{"compound": "tetragonal KRb₃S₂", "space_group": "P4̄m2", "system": "Br replacing S (Br_{S}), on 1 of 8 sublattice sites", "method": "r²SCAN", "lattice constant a [Å]": 5.508, "lattice constant c [Å]": 7.789, "mean distance from the doped site to its 8 nearest neighbours [Å]": 3.566, "change in volume per atom [%]": 4.078}